formula; system; theory; remark; result
interstitial H in amorphous In-Zn-O with an In/Zn atomic ratio of 2/1; 168-atom supercell, sample 1; DD-PBE0 + transition-state theory with r2SCAN prefactors; "a learned potential made the glass; the activation energy is too high, to judge by measurements"; "Arrhenius Ea of defect diffusivity D, charge +1, 100–400 °C 1.29 eV; log10 of the frequency factor D0 for diffusion in cm²/s, charge +1, 100–400 °C -0.5"
V_O in a-In-Ga-O (In:Ga = 2:1); 180-atom supercell, sample 3; DD-PBE0 + transition-state theory with r2SCAN prefactors; "a learned potential made the glass; not checked against measurements"; "Arrhenius Ea of defect diffusivity D, charge +2, 100–400 °C 1.32 eV; log10 of the frequency factor D0 for diffusion in cm²/s, charge +2, 100–400 °C 0.1"
missing oxygen atom in a low-density amorphous InGaZnO₄ network of 5.24 g/cm³; 168-atom supercell, sample 5; r2SCAN + transition-state theory; "a learned potential made the glass; not checked against measurements; corrected for the glass's own relaxation"; "Arrhenius Ea of defect diffusivity D, charge +2, 100–400 °C 2.03 eV; log10 of the frequency factor D0 for diffusion in cm²/s, charge +2, 100–400 °C 0.3"
interstitial H in amorphous In-Ga-O with an In/Ga atomic ratio of 1/1; 180-atom supercell, sample 3; HISS + transition-state theory with r2SCAN prefactors; "a learned potential made the glass; the activation energy is too high, to judge by measurements; the highest saddle's energy is only estimated"; "Arrhenius Ea of defect diffusivity D, charge +1, 100–400 °C 1.40 eV; log10 of the frequency factor D0 for diffusion in cm²/s, charge +1, 100–400 °C -0.7"
O vacancy in amorphous In–Ga–Zn–O with a cation ratio In:Ga:Zn of 1:3:6; mean over samples; DD-PBE0 + transition-state theory with r2SCAN prefactors; "a learned potential made the glass; not checked against measurements"; Arrhenius Ea of defect diffusivity D, charge +2, 100–400 °C 1.55 eV
interstitial H in amorphous In-Ga oxide (In:Ga = 3:1); 180-atom sample no. 4; HSE06 + transition-state theory with r2SCAN prefactors; "a learned potential made the glass; the activation energy is too high, to judge by measurements"; "Arrhenius Ea of defect diffusivity D, charge +1, 100–400 °C 0.96 eV; log10 of the frequency factor D0 for diffusion in cm²/s, charge +1, 100–400 °C -2.2"
V_O in a-Ga-Zn-O (Ga:Zn = 5:1); 174-atom supercell, sample 7; HSE06 (relaxed in HSE06) + transition-state theory with r2SCAN prefactors; "a learned potential made the glass; not checked against measurements"; "Arrhenius Ea of defect diffusivity D, charge +2, 100–400 °C 1.27 eV; log10 of the frequency factor D0 for diffusion in cm²/s, charge +2, 100–400 °C -2.3"
interstitial H in amorphous In-Sn-O with an In/Sn atomic ratio of 9/1; 153-atom supercell, sample 5; DD-PBE0 + transition-state theory with r2SCAN prefactors; "a learned potential made the glass; the activation energy is too high, to judge by measurements"; "Arrhenius Ea of defect diffusivity D, charge +1, 100–400 °C 1.04 eV; log10 of the frequency factor D0 for diffusion in cm²/s, charge +1, 100–400 °C -2.6"
interstitial H in amorphous In-Ga-O with an In/Ga atomic ratio of 1/5; 180-atom supercell, sample 6; HISS + transition-state theory with r2SCAN prefactors; "a learned potential made the glass; the activation energy is too high, to judge by measurements"; "Arrhenius Ea of defect diffusivity D, charge +1, 100–400 °C 1.56 eV; log10 of the frequency factor D0 for diffusion in cm²/s, charge +1, 100–400 °C -0.9"
a-In-Ga-Zn-O (In:Ga:Zn = 2:1:3) containing an H_i defect; 162-atom supercell, sample 3; DD-PBE0 + transition-state theory with r2SCAN prefactors; "a learned potential made the glass; the activation energy is too high, to judge by measurements"; "Arrhenius Ea of defect diffusivity D, charge +1, 100–400 °C 1.21 eV; log10 of the frequency factor D0 for diffusion in cm²/s, charge +1, 100–400 °C -1.2"
a-In-Ga-Zn-O (In:Ga:Zn = 2:1:1) containing an H_i defect; 171-atom supercell, sample 3; DD-PBE0 + transition-state theory with r2SCAN prefactors; "a learned potential made the glass; the activation energy is too high, to judge by measurements; the highest saddle's energy is only estimated"; "Arrhenius Ea of defect diffusivity D, charge +1, 100–400 °C 1.49 eV; log10 of the frequency factor D0 for diffusion in cm²/s, charge +1, 100–400 °C 0.1"
interstitial H in amorphous Ga-Zn-O with an Ga/Zn atomic ratio of 2/1; 168-atom supercell, sample 2; HSE06 (relaxed in HSE06) + transition-state theory with r2SCAN prefactors; "a learned potential made the glass; the activation energy is too high, to judge by measurements"; "Arrhenius Ea of defect diffusivity D, charge +1, 100–400 °C 1.12 eV; log10 of the frequency factor D0 for diffusion in cm²/s, charge +1, 100–400 °C -1.7"